Simulation summary

Q: What does rev-vdW-DF2 give for an ordered monolayer of the alkyne C14H26 (R-C≡CH → RCC* + ½ H2, R = dodecyl) on unmodified nickel (111) (surface density 5.5 molecules per nm², 2 in each cell)?
A: The total number of gauche linkages in the tails is 0 per cell, the average number of molecule–surface bonds is 5.5 per molecule and the avg. bond length, adsorbate C to substrate Ni is 1.96 Å.

Q: What does r²SCAN give for Ga-site B complexed with Ga-site Zn in gallium arsenide (charge -1, atom: Zn with 4 As at 2.44 to 2.47 Å, part of the defect)?
A: The ground-state partial charge on zinc from Bader analysis is 0.55 e.

Q: What does LAK on r²SCAN geometries give for an O atom (bonded to 2 Ga and 1 Zn at 1.84 to 1.92 Å) in a-GaZnO (Ga:Zn = 5:1) (pristine, quenched model 4) (remark: such values missed their lab check; a learned potential made the glass)?
A: The ¹⁷O quadrupole coupling C_Q (eQV_zz/h) is 5.40 MHz.

Q: What does LAK on r²SCAN geometries give for an O atom (bonded to 1 In and 2 Ga at 1.88 to 2.23 Å) in a-InGaO (In:Ga = 3:1) (pristine, quenched model 5) (remark: such values missed their lab check; a learned potential made the glass)?
A: The ¹⁷O quadrupole coupling C_Q (eQV_zz/h) is 4.26 MHz.

Task: estimate the LAK on r²SCAN geometries result for an In atom (bonded to 6 O; 3.86 Å from the defect) at interstitial H (charge -1; as a hydroxyl; nearest metals Zn at 2.3 Å, In at 2.4 Å, Zn at 2.5 Å, Zn at 2.6 Å and In at 3.1 Å) in a-InZnO (In:Zn = 1:2) (remark: such values missed their lab check, which had only other elements; a learned potential made the glass; it may ionize in a larger cell; metals trap two of the electrons, and in HSE06 such forms are almost never as stable as charge +1; includes a lasting rearrangement of the glass).
Answer: ¹¹⁵In NMR quadrupolar coupling parameter C_Q -165 MHz

Task: estimate the optB88-vdW//rev-vdW-DF2 result for the dissociation of adsorbed CH<sub>3</sub>OH into adsorbed CH<sub>2</sub>OH and H on O-precovered Ir(111) (9.7 O atoms per nm²) (surface cell area 1.03 nm²) (remark: the same calculation in rev-vdW-DF2 missed its lab check on clean surfaces' barriers; the layer rearranges into a higher form than its reference, and a lower one may exist; the barrier may be too high, as the path starts above the reactants' lowest state; the search may have missed a lower arrangement of the layer).
Answer: E<sub>a</sub> from the adsorbed reactant 1.40 eV and transition-state energy relative to the separately adsorbed products 0.66 eV

Task: estimate the CCSD(T)//ωB97X-D3(BJ) result for the protolytic elimination of CH<sub>4</sub> from TaH(CH<sub>3</sub>)<sub>2</sub>Cl<sub>2</sub> + H<sub>2</sub> to form TaH<sub>2</sub>(CH<sub>3</sub>)Cl<sub>2</sub> in the gas phase (remark: the same calculation in ωB97M-V missed its lab check on activation energies; its basis overbinds saddles with such heavy atoms, so the barrier is probably too low).
Answer: activation enthalpy at 298 K relative to the separated reactants on the singlet surface 87.7 kJ mol⁻¹

Q: What does RPBE//r²SCAN+rVV10 give for the etch step (*N)2(*NH)SiH + HF(g) + H2O(g) → (*N)(*NH)SiHF + *NH + H2O(g) (HF breaking the Si-N back bond (to *N), with H2O as the proton's relay) on β-Si3N4(0001) with 6.0 Si-H and 6.0 NH per nm² (1.50 nm² cell) (remark: r2SCAN+rVV10 missed its lab check on barriers; a better way to the gas may need less)?
A: The overall reaction barrier, taken as the greatest climb from any state to a later one on the energy profile including desorption is 0.93 eV.

Task: estimate the PBE0-D3(BJ)/SMD//B3LYP-D4 result for the aqueous-phase reaction of NH<sub>2</sub>O⁻ with Ge(GeH<sub>3</sub>)<sub>2</sub>(OH)-GeH<sub>3</sub> (Ge cluster model) that breaks the Ge-Ge bond (3 additional explicit water molecules, 1 M etchant, associative mechanism) (remark: this method missed its lab check; the change with temperature is unreliable; ωB97M-V's barriers for Ge and SiGe are far above those from measured etch rates).
Answer: log10 of the per-bond transition state theory rate in s⁻¹ at 80 °C in 1 M etchant -0.6

Q: What does r²SCAN ΔSCF on r²SCAN+rVV10 geometries give for a surface Si atom (bonded to H and 3 Si; 0.9 Å below the adsorbate-free surface's top heavy atom) beside reacted SOCl2 (split into ClOS (on Si) and Cl (on Si)) on Si(111), with one H on each top Si atom (coverage 0.87 per nm²) (remark: its lab check passed, but had no case like this; other products may be lower)?
A: The Si 2p3/2 core-level binding energy (CLBE, from the surface's pre-adsorption vacuum level, aligned to one measured peak) is 104.08 eV, the Si 2p3/2 CLS relative to the substrate component is 0.09 eV, the initial-state contribution to the Si 2p3/2 core-level shift relative to the substrate peak is -0.10 eV and the final-state term of ΔE<sub>B</sub>(Si 2p3/2) relative to the substrate peak is 0.19 eV.

Task: estimate the r²SCAN on HSE06 geometries result for B-site C complexed with the B vacancy in hexagonal boron nitride (experimental lattice parameters, q = -1, S = 1/2, approximately Cs symmetry).
Answer: sum of B atomic spin populations 0.01 electrons, sum of C atomic spin populations 0.00 electrons and sum of N atomic spin populations 0.99 electrons

Q: What does r²SCAN+rVV10 give for the reaction AlCl3(CH3CN)* + CH3CN(g) → AlCl3(CH3CN)2* at a top Al atom (originally bonded to 3 O) on clean α-Al<sub>2</sub>O<sub>3</sub>(0001) (1.37 nm² surface cell) (remark: not checked against measurements; a state may be metastable; crowded by its periodic images)?
A: The reaction energy of the ligand's uptake is -0.69 eV.